According to r²SCAN ΔSCF on r²SCAN+rVV10 geometries, an O atom (in Cl3H2HfO3Zr; bonded to H, Hf and Zr) of the adsorbed product of the step Hf-O-H* + ZrCl4 → Hf-O-ZrCl3* + HCl (earlier: HfCl4 binds at O-H and loses Cl as HCl, then H2O replaces the grafted group's Cl with OH, releasing HCl (three times)) on SiO₂(101) (α-cristobalite, single SiOH: 4.9 nm⁻²) (coverage = 0.61/nm2) (remark: not checked against measurements; the product may have lower forms) has a core-level O 1s binding-energy shift (relative to O bonded to 2 H in gaseous H2O) of -1.43 eV, an initial-state part of the O 1s shift (relative to O bonded to 2 H in gaseous H2O) of 1.26 eV and a final-state (screening) part of the O 1s shift (relative to O bonded to 2 H in gaseous H2O) of -2.69 eV.
At the LAK ΔSCF on r²SCAN geometries level, a hydroxyl's O at interstitial H (charge +1) in amorphous In-Ga-Zn oxide (In:Ga:Zn = 1:3:6) (remark: a learned potential made the glass; without the cell's charged background, about 0.2 eV higher per unit of positive charge; some sites aren't minima in HSE06; some sites include a lasting rearrangement of the glass) shows a core-level O 1s binding-energy shift (relative to its element's mean in the defect-free film, mean over 15 sites) of 1.48 eV, a core-level O 1s binding-energy shift (relative to its element's mean in the defect-free film, lowest of 15 sites) of 0.56 eV, a core-level O 1s binding-energy shift (relative to its element's mean in the defect-free film, highest of 15 sites) of 2.14 eV, a core-level O 1s binding-energy shift (relative to its element's mean in the defect-free film, mean over the 3 sites where it's bonded to 1 Ga and 1 Zn) of 1.75 eV, a core-level O 1s binding-energy shift (relative to its element's mean in the defect-free film, mean over the 3 sites where it's bonded to 1 In and 2 Zn) of 1.14 eV and a core-level O 1s binding-energy shift (relative to its element's mean in the defect-free film, mean over the 3 sites where it's bonded to 3 Zn) of 1.62 eV.